Computed values

| crystal | space group | system | method | remark | surface energy [J/m2] |
|---|---|---|---|---|---|
| CrCo | P4/mmm | (110) slab, 3.5 Å thick film | GGA-PBE | doubtful: it includes the strain energy of another functional's geometry | 3.11 |
| PtAu | R-3m | (10-10) surface, 5.7 Å film | GGA-PBEsol | - | 1.63 |
| Ga2AlAs2Sb | P3m1 | (11-20) slab, 8.3 Å thick film | r²SCAN | doubtful: it includes the strain energy of another functional's geometry | 0.64 |
| SnSiO4 | Cmmm | (010) surface, 6.5 Å film | rigid-ion Morse (force field) | - | 1.79 |
| Zr2SnSiO8 | I-4m2 | (100) slab, 10.2 Å thick film | GGA-PBE | - | 0.56 |
| NbMo2CN2 | P3m1 | (11-20) slab, 7.3 Å thick film | PET-OMAD-S (machine-learned potential) | - | 2.73 |
| Th2S3-type titanium(III) oxide | - | (100) slab, 15.8 Å thick film | GGA-PBE | - | 1.24 |
| C54-titanium disilicide | - | (100) slab, 6.0 Å thick film | PET-OMat-S (machine-learned potential) | - | 2.01 |